Simulation summary

An O atom (bonded to 1 In and 2 Ga; 3.54 Å from the defect) at an O vacancy holding one H (charge +1; as H on metal; the missing O was bonded to 1 In and 2 Zn; nearest metals In at 1.9 Å, Zn at 2.2 Å, Zn at 2.3 Å, Zn at 3.3 Å and In at 4.1 Å) in a-InGaZnO$_4$ (low density, 5.24 g/cc) was studied in r2SCAN (remark: not checked against measurements; a learned potential made the glass; includes a lasting rearrangement of the glass; without the cell's charged background, about 0.2 eV higher per unit of positive charge; with the core hole its sign may differ), where its initial-state chemical shift of the O 1s binding energy from its mean in the defect-free film equals 0.71 eV and its initial-state O 1s core-level shift (CLS) from the same atom's binding energy in the pristine structure equals 0.24 eV.